Within r2SCAN+SOC, the (110) InRuScZr surface (space group No. 99) (6.8-Å-thick slab) is found to have an E_vac − EF of 4.09 eV.
A (110) slab of GeSi₅W₃ (thickness of about 9 Å, with substitution of the outermost Ge by Pd) was studied in PBEsol, where its E_vac − EF equals 4.62 eV.
Within BEEF-vdW, the (100) surface of ScAgGa (space group Immm) (8.9 Å film) is found to have an E_vac − EF of 4.42 eV.
Within HSEsol, the (100) As₂CoCr surface (space group No. 31) (6.9-Å-thick slab) is found to have an E_vac − EF of 4.92 eV.
the (010) HfN₆Sc₅ surface (space group No. 12) (4.7-Å-thick slab) was studied in BEEF-vdW, where its E_vac − EF equals 3.10 eV.
As measured, Ta (phase not stated) has a work function of 4.1 eV (value at 0 K). Within PBEsol, the (0001) Ta surface (space group No. 194) (9.3-Å-thick slab) is found to have an E_vac − EF of 3.38 eV.
A (001) slab of In₂PdZr (thickness ≈ 10 Å, indices referred to the ordered cell, Tl substituted for the outermost In) was studied in PBEsol, where its E_vac − EF equals 4.15 eV.
Within r²SCAN, the (112̄0) AlC₂Mn₄Sn surface (space group No. 187) (7.3-Å-thick slab) (remark: not the ground state; doubtful) is found to have an E_vac − EF of 4.19 eV.